Computed values

ωB97X-D3(BJ) predicts that gaseous Te(NMe2)(OH)⁻ (doublet, anion of: (dimethylamido)(hydroxo)tellurium) has a Te–N distance of 2.166 Å, a Te–O distance of 2.185 Å and a N-Te-O bond angle of 158 deg.